Calculated properties

With r2SCAN, we obtain for Zn₂Mn₂GeO₈ (C2/m, No. 12) an average volume per atom of 10.4 Å³ per atom.
With HSE06 with spin-orbit coupling where it matters, at 300 K, we obtain for ZnBe₂Te₃ (zinc beryllium telluride) (Cmc2₁, No. 36) a conduction-band DOS effective mass from HSE06 of 2.24 mₑ.
Calculations on Ta₃WNi₄B₄ (tantalum tungsten nickel boride) (Pm, No. 6) (gap: HSE06, wavelength: 193, period: 100, width: 30, height: 150) with Meep, on r²SCAN yield a wire-grid extinction ratio (ER) at λ = 193 nm of 25.4 dB and a wire-grid polarizer transmittance at 193 nm of 30 %.
Calculations on calcium-ferrite-type CaGa2O4 (Pnma) with PBE0 yield a net magnetization of 0.00 μB per atom.
With Boltzmann equation in the hybrid HSE06, we obtain for Co₂FeAu₃O₆ (cobalt iron gold oxide) (C2/m, No. 12) (temperature: 300) a mean ratio of phonon linewidth to phonon frequency at room temperature from the Boltzmann equation with HSE06 force constants of 0.76 % and an off-diagonal share of the lattice thermal conductivity at room temperature in an HSE06 BTE calculation of 0.91 %.
With r2SCAN, we obtain for Ni₃Hf₇S₁₄ (nickel hafnium sulfide) (P3̄, No. 147) an average volume per atom of 19.0 Å³ per atom.
Calculations on BF₃ (R3̄c, No. 167) with HSE06+D3 yield a net magnetization of 0.00 μB per atom.
Calculations on Al4Si4C7 (R-3m) (temperature: 300) with Boltzmann equation in r²SCAN yield a lattice thermal conductivity (κxx + κyy + κzz)/3 at room temperature in r2SCAN of 70.89 W/mK, a minimum principal component of κph(300 K) from the BTE at the r²SCAN level of 45.03 W/mK, a κph anisotropy ratio (max/min, 300 K, r2SCAN-BTE) of 1.86, a mean relative phonon linewidth at room temperature (BTE, r2SCAN) of 0.55 % and a Wigner coherence term as a fraction of the total lattice thermal conductivity at room temperature (r2SCAN, Boltzmann transport) of 0.57 %.
Calculations on ZrNb₂C₃ (zirconium niobium carbide) (P6₃/mmc, No. 194) with anisotropic Eliashberg theory in r²SCAN yield a r2SCAN superconducting critical temperature from the anisotropic Eliashberg equations of 5.8 K.
With r²SCAN's bands fitted to HSE06's (with spin-orbit coupling), we obtain for HgZnGeTe4 (I-4) (temperature: 600, bands: hse06, carriers: electrons, doping: 19) a HSE06+SOC band gap of the bands used of 1.12 eV.
With HSE06, we obtain for Ca₃Ga₄O₉ (calcium gallium oxide) (Cmm2, No. 35) a calculated energy band gap of 4.43 eV.
With r2SCAN, we obtain for Li4CoGa2 (R-3m) an E_f of -0.16 eV atom⁻¹.
With r2SCAN, we obtain for Li₂O₂ (lithium oxide) (Pbca, No. 61) an E_f of -1.46 eV atom⁻¹. In the lab, Li2O2 (P63/mmc) shows a formation enthalpy of -151.7 kcal/mol (298 K).
Calculations on Mo₈O₁₅N (P1, No. 1) with PBEsol yield a volumetric mass density of 6.50 g/cc, a decomposition energy (negative if stable) of 19 meV/atom and a D(EF) of 0.28 per eV per atom.
With r²SCAN+rVV10, we obtain for AlVO₄ (aluminum vanadium oxide) (P1̄, No. 2) a volumetric mass density of 3.36 g/cc, a decomposition energy (negative if stable) of -23 meV/atom and a cohesive energy of the solid of 6.24 eV atom⁻¹.
Calculations on SrIrO₃ (strontium iridium oxide) (Cmcm, No. 63) with HSE06 yield a net magnetization of 0.00 μB per atom.
Calculations on cubic WC(100) with PBEsol yield a γ_surf of 1.12 J/m². Measurements on WC (P-6m2) find a mean surface energy of 2.8 J/m².
With r²SCAN+rVV10, we obtain for Li₂ScZrSb₈O₁₅N (C2, No. 5) an E_f of -1.87 eV atom⁻¹.
Calculations on Ba₃PbSe₄ (barium lead selenide) (Pm3̄m, No. 221) with r²SCAN+rVV10 yield an E_f of -1.94 eV atom⁻¹.
With AMSET without the carriers' screening of phonons (r²SCAN's bands fitted to HSE06's, with spin-orbit coupling), we obtain for Sr₃PtAs₂ (strontium platinum arsenide) (R3̄c, No. 167) (temperature: 600, bands: hse06, carriers: electrons, doping: 19) an AMSET-predicted Seebeck coefficient α at 600 K for 10¹⁹ cm⁻³ electron doping of -480 uV/K, an n-type PF_max at 600 K calculated with AMSET of 5.3 μW/(cm K²), an AMSET-calculated best-axis power factor (PF) at 600 K, maximized over electron concentration of 5.5 μW/(cm K²), an n-type power factor anisotropy at 600 K (AMSET, best-axis peak over worst-axis value at the same doping) of 1.1 and a maximum figure of merit zT under electron doping at 600 K using an assumed lattice thermal conductivity of 0.27.
With r²SCAN+rVV10, we obtain for SnI₃ (tin iodide) (R3̄c, No. 167) a net magnetization of 0.00 μB per atom.
Calculations on Ba₉AgCd₄Sb₉ (barium silver cadmium antimonide) (Pmc2₁, No. 26) with r²SCAN+rVV10 yield an average volume per atom of 35.8 Å³ per atom.
Calculations on Cs₂Ba₃O (cesium barium oxide) (Pmmn, No. 59) with r2SCAN yield a minimum plasma frequency over polarization directions of 1.84 eV, an intermediate-to-maximum principal plasma frequency ratio of 0.84, a fraction of incident solar radiation absorbed by a flat surface of 48 %, a luminous transmittance in daylight (10 nm film) of 82 %, a LSPR quality factor −ε′/ε″ (λ = 633 nm) of 1.03 and a R(633 nm) of 52 %.
With r2SCAN, we obtain for Ba₂SiAs₄ (I4̄2d, No. 122) a volumetric mass density of 4.92 g/cc, a decomposition energy (negative if stable) of -24 meV/atom and a cohesive energy of the solid of 3.80 eV atom⁻¹.